KSc(SeO3)2 (space group Pnma) / r²SCAN / O 2p electron count per atom (filled states) 4.9 / mean energy of the filled oxygen 2p states measured from the valence band edge -2.62 eV
Y2PbAt2 (space group R-3m) / r2SCAN+rVV10 / At 6p electron count per atom (filled states) 5.2 / mean energy of the filled astatine 6p states measured from the valence band edge -3.66 eV
TlSiF5 (space group Imm2) / r²SCAN / Tl 6s electron count per atom (filled states) 2.0 / mean energy of the filled thallium 6s states measured from the valence band edge -1.11 eV / Tl 6p electron count per atom (filled states) 0.3 / mean energy of the filled thallium 6p states measured from the valence band edge -3.30 eV / Si 3p electron count per atom (filled states) 0.7 / mean energy of the filled silicon 3p states measured from the valence band edge -4.82 eV
Na4HF3 (space group Pm-3m) / r²SCAN / H 1s electron count per atom (filled states) 1.6 / mean energy of the filled hydrogen 1s states measured from the valence band edge -0.16 eV / F 2p electron count per atom (filled states) 5.8 / mean energy of the filled fluorine 2p states measured from the valence band edge -2.94 eV
Y6MgZn5 (space group Immm) / r²SCAN / Y 4d electron count per atom (filled states) 2.5 / barycentre of the filled part of the Y 4d band referenced to the Fermi energy -1.60 eV / Zn 3d electron count per atom (filled states) 9.9 / barycentre of the filled part of the Zn 3d band referenced to the Fermi energy -7.12 eV
MgNiSn (space group Pnma) / r²SCAN / Ni 3d electron count per atom (filled states) 9.0 / barycentre of the filled part of the Ni 3d band referenced to the Fermi energy -2.01 eV / Sn 5s electron count per atom (filled states) 1.6 / barycentre of the filled part of the Sn 5s band referenced to the Fermi energy -7.90 eV / Sn 5p electron count per atom (filled states) 3.5 / barycentre of the filled part of the Sn 5p band referenced to the Fermi energy -3.10 eV
Tb7MnI12 (space group R-3) / r2SCAN+rVV10 / Tb 5d electron count per atom (filled states) 2.1 / Mn 3d electron count per atom (filled states) 5.5 / mean energy of the filled manganese 3d states measured from the valence band edge -2.45 eV / I 5p electron count per atom (filled states) 5.3 / mean energy of the filled iodine 5p states measured from the valence band edge -4.26 eV
CaPt2In (space group P6_3/mmc) / r²SCAN / Pt 5d electron count per atom (filled states) 9.3 / barycentre of the filled part of the Pt 5d band referenced to the Fermi energy -2.83 eV / In 5s electron count per atom (filled states) 1.4 / barycentre of the filled part of the In 5s band referenced to the Fermi energy -5.89 eV / In 5p electron count per atom (filled states) 2.1 / barycentre of the filled part of the In 5p band referenced to the Fermi energy -3.45 eV
Ca2Ir3InGa4 (space group P-4m2) / r²SCAN / Ga 4s electron count per atom (filled states) 1.2 / barycentre of the filled part of the Ga 4s band referenced to the Fermi energy -6.92 eV / Ga 4p electron count per atom (filled states) 2.3 / barycentre of the filled part of the Ga 4p band referenced to the Fermi energy -3.44 eV
NbMoRhPt (space group Pmmm) / r²SCAN / Nb 4d electron count per atom (filled states) 4.1 / barycentre of the filled part of the Nb 4d band referenced to the Fermi energy -2.80 eV / Mo 4d electron count per atom (filled states) 5.2 / barycentre of the filled part of the Mo 4d band referenced to the Fermi energy -2.54 eV / Rh 4d electron count per atom (filled states) 8.2 / barycentre of the filled part of the Rh 4d band referenced to the Fermi energy -3.07 eV
Ti2Co2Pt2ZnAl (space group P-4m2) / r²SCAN / Ti 3d electron count per atom (filled states) 3.0 / barycentre of the filled part of the Ti 3d band referenced to the Fermi energy -2.65 eV / Co 3d electron count per atom (filled states) 7.8 / barycentre of the filled part of the Co 3d band referenced to the Fermi energy -2.43 eV / Pt 5d electron count per atom (filled states) 8.9 / barycentre of the filled part of the Pt 5d band referenced to the Fermi energy -4.57 eV
HgGa2I2 (space group R-3m) / r2SCAN+rVV10 / Hg 5d electron count per atom (filled states) 9.9 / mean energy of the filled mercury 5d states measured from the valence band edge -7.76 eV / Ga 4s electron count per atom (filled states) 1.8 / mean energy of the filled gallium 4s states measured from the valence band edge -5.25 eV / Ga 4p electron count per atom (filled states) 1.6 / I 5p electron count per atom (filled states) 5.1
Ra2YMoO6 (space group Immm) / r2SCAN+U / Y 4d electron count per atom (filled states) 1.3 / mean energy of the filled yttrium 4d states measured from the valence band edge -4.14 eV / Mo 4d electron count per atom (filled states) 3.5 / mean energy of the filled molybdenum 4d states measured from the valence band edge -4.90 eV / O 2p electron count per atom (filled states) 5.1 / mean energy of the filled oxygen 2p states measured from the valence band edge -3.45 eV
CoIr3 (space group Pmm2) / r²SCAN / Co 3d electron count per atom (filled states) 7.6 / barycentre of the filled part of the Co 3d band referenced to the Fermi energy -2.92 eV / Ir 5d electron count per atom (filled states) 7.9 / barycentre of the filled part of the Ir 5d band referenced to the Fermi energy -3.92 eV
C13H15N3O2S (space group P-1) / r2SCAN+rVV10 / C 2p electron count per atom (filled states) 2.9 / mean energy of the filled carbon 2p states measured from the valence band edge -4.45 eV / H 1s electron count per atom (filled states) 0.7 / mean energy of the filled hydrogen 1s states measured from the valence band edge -5.04 eV / O 2p electron count per atom (filled states) 4.8 / mean energy of the filled oxygen 2p states measured from the valence band edge -3.11 eV
CoIrAsO6 (space group P-31c) / r2SCAN+U / Co 3d electron count per atom (filled states) 7.1 / barycentre of the filled part of the Co 3d band referenced to the Fermi energy -3.36 eV / Ir 5d electron count per atom (filled states) 6.4 / barycentre of the filled part of the Ir 5d band referenced to the Fermi energy -4.28 eV / As 4s electron count per atom (filled states) 0.7 / barycentre of the filled part of the As 4s band referenced to the Fermi energy -10.30 eV
CaLa3Rh4O12 (space group Pm) / r²SCAN / O 2p electron count per atom (filled states) 4.8 / barycentre of the filled part of the O 2p band referenced to the Fermi energy -3.72 eV
La2Y3Au4 (space group P2_1/c) / r²SCAN / Au 5d electron count per atom (filled states) 9.5 / barycentre of the filled part of the Au 5d band referenced to the Fermi energy -5.11 eV
La3Al4Si2 (space group C2/m) / r²SCAN / La 5d electron count per atom (filled states) 2.2 / barycentre of the filled part of the La 5d band referenced to the Fermi energy -1.79 eV / La 4f electron count per atom (filled states) 0.1 / barycentre of the filled part of the La 4f band referenced to the Fermi energy -1.71 eV / Al 3p electron count per atom (filled states) 2.2 / barycentre of the filled part of the Al 3p band referenced to the Fermi energy -2.57 eV
Y7PBr12 (space group R-3) / r2SCAN+rVV10 / Y 4d electron count per atom (filled states) 1.9 / mean energy of the filled yttrium 4d states measured from the valence band edge -3.34 eV / P 3p electron count per atom (filled states) 3.6 / mean energy of the filled phosphorus 3p states measured from the valence band edge -3.61 eV / Br 4p electron count per atom (filled states) 5.3 / mean energy of the filled bromine 4p states measured from the valence band edge -5.42 eV
K2TlNiF6 (space group R-3) / r2SCAN+U / Ni 3d electron count per atom (filled states) 8.1 / mean energy of the filled nickel 3d states measured from the valence band edge -2.72 eV / F 2p electron count per atom (filled states) 5.7 / mean energy of the filled fluorine 2p states measured from the valence band edge -3.75 eV
Eu2Sc2Ge2O (space group I4/mmm) / r²SCAN / Ge 4s electron count per atom (filled states) 1.3 / barycentre of the filled part of the Ge 4s band referenced to the Fermi energy -8.35 eV / Ge 4p electron count per atom (filled states) 3.3 / barycentre of the filled part of the Ge 4p band referenced to the Fermi energy -2.01 eV / O 2p electron count per atom (filled states) 4.9 / barycentre of the filled part of the O 2p band referenced to the Fermi energy -6.19 eV
C12H18N2O2 (space group C2/c) / r2SCAN+rVV10 / C 2p electron count per atom (filled states) 2.8 / mean energy of the filled carbon 2p states measured from the valence band edge -5.65 eV / H 1s electron count per atom (filled states) 0.6 / mean energy of the filled hydrogen 1s states measured from the valence band edge -6.00 eV / O 2p electron count per atom (filled states) 4.7 / mean energy of the filled oxygen 2p states measured from the valence band edge -4.98 eV
Y5CoIn2 (space group Pbam) / r²SCAN / In 5p electron count per atom (filled states) 2.6 / barycentre of the filled part of the In 5p band referenced to the Fermi energy -1.63 eV